Calculated properties

Li2OHI (space group Pnma, orthorhombic) was studied in r²SCAN, where its ΔE_f equals -1.56 eV/atom. Within PBEsol, gahnite (zinc aluminate) is found to have a calculated minimum direct band gap of 3.98 eV. the InKClF3(010) surface (space group Cmcm, orthorhombic) was studied in r²SCAN+rVV10, where its semi-local DFT electron affinity (EA) equals 2.97 eV and its semilocal ionization energy equals 7.76 eV. Pd2Ba2P2H (space group P2_1, monoclinic) was studied in r²SCAN, where its mass per unit volume equals 5.93 g cm⁻³, its cohesive energy per atom equals 3.92 eV/atom and its density of states at the Fermi level equals 0.391 per eV per atom. the ordered BSe0.5S0.5(001) surface (space group P2/m, monoclinic) was studied in band alignment in G0W0 (on r²SCAN's bands), where its IP (G0W0) equals 6.10 eV and its G0W0 electron affinity of the most stable surface equals 2.98 eV. the Zn4P6ON12(310) surface (space group I-43m, cubic) was studied in r²SCAN (remark: may be polar), where its surface energy γ equals 2.26 J m-2. Within PBE, YLaSiCl (space group P3m1, trigonal) is found to have a net magnetization of 0.00 Bohr magnetons per atom. BaCa3Ti2O7(O2) (space group Pmc21) was studied in r²SCAN, where its mass per unit volume equals 4.26 g cm⁻³, its decomposition energy (negative if stable) equals 33 meV atom⁻¹ and its cohesive energy per atom equals 6.00 eV/atom. Within r²SCAN, Na2NO3I (space group P2/c, monoclinic) is found to have a net magnetization of 0.00 Bohr magnetons per atom. Within r²SCAN+rVV10, the (211) surface plane of LiBaF3 (lithium barium fluoride) (space group Pm-3m, cubic) is found to have a surface energy γ of 0.89 J m-2. Within HSE06, cubic barium bismuthate (space group Fm-3m, cubic) is found to have a calculated minimum direct band gap of 1.72 eV. PaLiO3 (space group Cmcm, orthorhombic) was studied in HSE06, where its calculated minimum direct band gap equals 4.48 eV. Within r²SCAN, BaSm2PtO5 (space group P4/mbm) (remark: 4f moments left out) is found to have a net magnetization of 0.00 Bohr magnetons per atom. 4H-SiC, doped with 10^18.25 cm⁻³ Al, grown at 1300 °C with anion share 1 and 10^−1 bar of hydrogen, annealed at 1200 °C was studied in VASP (PBEsol) (remark: hydrogen from H2 or its compound with the anion, whichever gives it the lower chemical potential), where its log10 p (cm^-3) equals 17.64 and its thermodynamic supersaturation equals -0.796 eV. Within r²SCAN, SrCu2P2 (space group I4/mmm) is found to have a net magnetization of 0.00 Bohr magnetons per atom. Within ΔSCF r²SCAN, the neutral OV center in 3C-SiC with two Ge cap atoms under (+1.5, +1.5, −1.5)% strain is found to have a zero-phonon energy E_ZPL of 0.9791 eV. beta-lithium phosphate was studied in r²SCAN, where its mass per unit volume equals 2.51 g cm⁻³, its decomposition energy (negative if stable) equals -151 meV atom⁻¹ and its cohesive energy per atom equals 5.02 eV/atom. In experiments on it, the density is 2.48 g/cm³ (lithiophosphate, X-ray). Rh6LaP4 (space group P-6, hexagonal) was studied in r²SCAN, where its volume equals 14.6 Å³/atom. Within r²SCAN, SnSrSe2 (space group Pmn2_1, orthorhombic) is found to have a net magnetization of 0.00 Bohr magnetons per atom. Rb2CdSiO4 (space group C2221) was studied in r²SCAN, where its ΔE_f equals -2.20 eV/atom. AuScBa2Si2 (space group P-4m2, tetragonal) was studied in r²SCAN+rVV10, where its volume equals 26.8 Å³/atom. RaAl2Ge2 (space group I4/mmm) was studied in r²SCAN, where its net magnetization equals 0.00 Bohr magnetons per atom. Na2CoIrS4 (space group R-3m) was studied in r²SCAN+rVV10, where its net magnetization equals 0.00 Bohr magnetons per atom. Ag-doped ZnSe (10^17 cm⁻³) grown at 800 °C with an anion share of 0 was studied in VASP (PBEsol with hybrid band edges), where its log10 p (cm^-3) equals 10.62, its log10 dopant solubility [cm^-3] equals 14.80 and its thermodynamic supersaturation equals 0.481 eV. InIrBa (space group P4/nmm, tetragonal) was studied in PBE, where its ΔE_f equals -0.27 eV/atom. In2O3: In2O3 with 1 Ga, 1 Sn and 1 H added, and 2 In and 1 O removed, in charge state +2, structure a6b2a3 was studied in our DFT code (PBEsol), where its energy difference ΔE with respect to the starting configuration equals -0.04 eV. vacancy on a threefold site of ZrO2 at a relative chemical potential Δμ(O) of −4 eV was studied in VASP (PBEsol, Makov-Payne) (remark: Fermi level 2 eV below the conduction edge), where its formation energy of the defect equals -0.369 eV. TiN: the TiN(001) surface with 1 Cl, 1 O and 1 Ti added, structure e02017 was studied in our DFT code (PBEsol), where its energy difference ΔE with respect to the starting configuration equals -1.41 eV. Within HSE06, Sr3Ge2O7 (space group I4/mmm, tetragonal) is found to have a calculated bandgap of 3.38 eV. Within r²SCAN+rVV10, ScCaNaBr6 (space group Fdd2, orthorhombic) is found to have a net magnetization of 0.00 Bohr magnetons per atom. the H–Si(O)(O)–S–Si–OH surface dimer (ε = +0.5%) was studied in PBE, where its combined strain and steric hindrance energy equals 0.72 eV per dimer and its ionisation potential equals 4.78 eV. Within r²SCAN+rVV10, the SnRuTh2Ge2(110) surface (space group Imm2, orthorhombic) is found to have a surface energy γ of 1.13 J m-2.